DFT results

Formula, Case, Theory, Remark, Bader charge on the reacting Cu atom in the transition state [e], Bader charge on the reacting Hf atom in the transition state [e], Bader charge on the reacting Cl atom in the transition state [e]
bare Cu(111), "reaction HfCl4 → HfCl3* + Cl* at a full inhibitor layer of pyrrole (bound by pyrrole → C4H4N* + ½ H2; 4.0 per nm²), 1.48 nm² cell", r²SCAN+rVV10, "an unconfirmed saddle; the inhibitors move aside, over an unknown barrier", 0.13, 2.44, -0.60